DFT results

compound, space group, case, functional, remark, result
Al4InGaP4As2, Cm, -, GFN1-xTB (tight binding), -, volume 22.3 Å³/atom
lanthanum aluminum antimonide (La6AlSb2), P-62m, "(10-10) face, film 22.0 angstroms in thickness", HSE12, doubtful: it includes the strain energy of another functional's geometry, surface energy γ 0.72 J/m2
LiTlZnSe2, C2/m, "(010) surface, 4.1 Å film", HSE06 hybrid DFT, -, nearest-neighbor distance averaged over all atoms 2.498 Å; film thickness (nucleus to nucleus) 2.438 Å; minimum nearest-neighbour distance 2.331 Å
Zr3IrNi2Zn3, P-62m, "(10-10) surface, 18.3 Å film", vdW-DF2, -, WF 4.14 eV